Simulation summary

formula  symmetry  system  theory  heat of formation [eV atom⁻¹]  experiment
Co5LiS8  F-43m  NM calculation  r2SCAN  -0.55  -
trigonal I3Sb  -  -  r2SCAN+rVV10  -0.37  formation enthalpy = -100 kJ/mol (298 K)
perovskite CsCaH3  Pm-3m  -  r2SCANh  -0.52  -
Ag3AsSe4  Pmn21  -  r2SCAN  -0.11  -
Ca7Ge3N2  I4/mmm  -  r2SCAN  -0.75  -
Cu2O2Sr  I41/amd  -  PBEsol  -1.40  -
Sb3ScTe6  P21/m  -  r2SCAN+rVV10  -0.39  -
IrLaO5  P-1  -  r2SCAN  -1.65  -
La5SbTe5  C2/m  -  r2SCAN+rVV10  -1.79  -
AlRh2Ti3  Fd-3m  -  r2SCAN  -0.73  -
IrO4Ru  Cmmm  -  r2SCAN  -1.08  -
Br3CaNa  R-3  -  r2SCAN  -2.11  -
InSn2Sr2Zn  P63/mmc  -  r2SCAN  -0.50  -
Gd3O7Sb  Cmcm  -  r2SCAN  -3.16  -
NdTh  R-3m  -  r2SCAN  0.05  -
Nb2Mn9Ge8  Pnma  -  r2SCAN  -0.24  -